DFT results

Crystal, Space group, experiment, Theory, Shear modulus μ [GPa], Elastic modulus [GPa], Transverse contraction ratio, Mass density [g/cm³], Incompressibility K [GPa], Universal elastic anisotropy index
CaScAs, I4/mmm, -, r2SCAN meta-GGA, 40.9, 100, 0.22, 3.72, 59.8, 0.09
F4HgRb2, No. 139, -, r2SCAN meta-GGA, 11.8, 32.1, 0.36, 5.15, 37.7, 1.4
KLi2PS4, No. 121, -, r2SCAN meta-GGA, 18.3, 45.9, 0.26, 2.06, 30.4, 0.32
Ag2MgSr2, No. 12, -, r2SCAN meta-GGA, 12.0, 31.9, 0.32, 4.62, 29.2, 2.2
LaAg2Al5, Immm, -, r2SCAN meta-GGA, 43.9, 113, 0.28, 5.20, 86.7, 0.18
BaGa3Sr, No. 63, -, r2SCAN meta-GGA, 18.0, 44.9, 0.25, 4.84, 28.3, 1.1
AuMgPdPt, No. 47, -, r2SCAN meta-GGA, 56.0, 150, 0.34, 13.8, 158, 1.2
Sc2AgSn4, I4/mmm, -, r2SCAN meta-GGA, 29.5, 77.4, 0.31, 6.67, 69.2, 0.39
CrKLiO4, No. 33, -, r2SCAN meta-GGA, 16.8, 42.5, 0.27, 2.60, 30.8, 0.18
AlGaSTe, No. 156, -, r2SCAN+rVV10, 17.0, 42.7, 0.25, 4.08, 23.0, 4.5
At2Eu, No. 164, -, r2SCAN+rVV10, 7.1, 17.9, 0.27, 6.85, 12.7, 1.0
Rb2MnCl4, I4/mmm, "density 2.97 g/cm³ (K2NiF4 type, immersion)", r2SCAN+U+rVV10, 10.8, 28.3, 0.31, 3.02, 25.3, 1.4
CaLaNO, No. 123, -, r2SCAN meta-GGA, 72.2, 181, 0.25, 5.22, 121, 0.03
CaCoGe2Pt, No. 119, -, r2SCAN meta-GGA, 50.6, 130, 0.28, 8.26, 99.9, 0.14
As2SO6, P21212, -, r2SCAN+rVV10, 13.9, 35.9, 0.29, 3.68, 26.5, 3.0
Ca2Cu2PSb, No. 187, -, r2SCAN meta-GGA, 41.8, 104, 0.24, 4.76, 62.5, 0.41